Simulation summary

IrCuAl2 [Cmme], (110) surface, 4.3 Å film; rev-vdW-DF2; vacuum work function 5.0 eV
Al3 Ni2 Ru1 [Cmmm], (100)-oriented surface, 8.1 Å thick; r2SCAN; vacuum work function 4.9 eV
ZrTiN [Pmn21], (100) surface, 4.8 Å film; LDA; vacuum work function 3.6 eV
Sb2 Ti1 [I4/mcm], (101)-oriented surface, 10.8 Å thick; PBEsol; vacuum work function 4.3 eV
O4 Ti1 V1 [Cmmm], (010)-oriented surface, 13.2 Å thick; PBE; vacuum work function 5.4 eV
Nb1 Se2, point defect v_Nb^{0} in a sheet, with +2.4% equibiaxial in-plane strain applied to a 36-atom cell; PBE; vacuum work function 5.6 eV
Hf3 S4 Se2, point defect P_S (site 3 of 4) in a sheet, substituted fraction x = 1/12; WC (remark: doubtful); vacuum work function 6.1 eV
Ga2 Ge1 Te1 [R3m], (11-20)-oriented surface, 6.2 Å thick; LDA; vacuum work function 4.9 eV
Au2 Ir1 Pt1 [P-6m2], (11-20)-oriented surface, 8.3 Å thick; r2SCAN; vacuum work function 5.1 eV
Fe1 Ni2 Pt1 [Imma], (110)-oriented surface, 8.5 Å thick; BLYP; vacuum work function 4.7 eV
C5 Hf2 Ta3 [Immm], (010)-oriented surface, 6.8 Å thick; PBE; vacuum work function 3.6 eV
FeNiB2 [Pmn21], (100) surface, 6.1 Å film; LDA (remark: doubtful); vacuum work function 5.3 eV
TaMnGe4 [C2/m], (100) surface, 12.2 Å film; LDA; vacuum work function 4.8 eV
C1 Ge3 [P-6m2], (11-20)-oriented surface, 3.6 Å thick; PBE; vacuum work function 4.3 eV
Lu1 Y1 [R-3m], (10-10)-oriented surface, 6.0 Å thick; PBEsol; vacuum work function 3.0 eV
Ge1 Ni2 Si1 Ti2 [Pmn21], (100)-oriented surface, 5.5 Å thick; PBE; vacuum work function 4.2 eV
O3-NaTiO2 [R-3m], (11-20)-oriented surface, 9.0 Å thick; PBE; vacuum work function 2.2 eV
Co4 Fe1 [C2/m], (100)-oriented surface, 7.1 Å thick; PBEsol; vacuum work function 4.7 eV
Si3 Ti1 V4 [I4/mcm], (101)-oriented surface, 6.3 Å thick; LDA; vacuum work function 4.3 eV
Tl, (0001) film, about 14 Å thick, with Al for the outermost Tl; LDA; vacuum work function 4.1 eV
N3 Ti1 Zr2 [I4/mmm], (001)-oriented surface, 20.3 Å thick; PBE; vacuum work function 2.2 eV
Ag2 In3 [P-3m1], (0001)-oriented surface, 17.5 Å thick; PBEsol; vacuum work function 4.3 eV
Mo1 Si4 W1 [C2/m], (100)-oriented surface, 15.6 Å thick; optB88-vdW; vacuum work function 4.6 eV
Mo1 W6 [R-3], (11-20)-oriented surface, 6.0 Å thick; PBE; vacuum work function 4.5 eV
Ir1 Si2 Ta1 [Pmn21], (100)-oriented surface, 6.2 Å thick; PBEsol; vacuum work function 4.7 eV
Au1 Pd1 Sn8 [C222], (010)-oriented surface, 11.8 Å thick; PBE; vacuum work function 4.0 eV
face-centered cubic Cu, (111)-oriented surface, 12.6 Å thick; PBEsol; vacuum work function 4.9 eV; vs expt.: work function = 4.94 eV (single crystal, (111) face, clean surface)
Al1 Se2 Te2 V1 [Pm], isolated sheet, 2L; vdW-DF-C09 (remark: doubtful); vacuum work function 5.3 eV
NaFeAs, (100) film, about 14 Å thick (on the ordered crystal's own axes), with Pb for the outermost As; PBEsol (remark: doubtful: the cells may be in different spin or electronic states, so their differences needn't come from the stated change); vacuum work function 3.5 eV
NiAs-type CrSe, (10-10)-oriented surface, 9.8 Å thick; BLYP (remark: not the ground state); vacuum work function 4.3 eV
Mn3 Sn1 [P63/mmc], (0001)-oriented surface, 8.5 Å thick; PBE; vacuum work function 4.4 eV
fluorite-type CoSi2 [Fm-3m], (111)-oriented surface, 9.2 Å thick; AM05; vacuum work function 5.1 eV; vs expt.: CoSi2 (Fm-3m): work function = 4.62 eV (polycrystal)